First-principles data

Formula, Space group, Case, Functional, Result
Ti4CrAlN2, "P-6m2, #187", -, HSE12s, maximum local spin moment 3.558 μB
MnBiO4, I41/amd, "(110) surface, 10.2 Å film", r2SCAN, maximum local spin moment 1.894 μB
Ho3CuSiS7, P63, -, PBEsol, maximum local spin moment 3.722 μB
GdF3, Pnma, "(100) surface, 9.8 Å film", PBEsol+SOC, maximum local spin moment 6.760 μB; highest atom-resolved orbital moment mL in absolute value 0.013 μB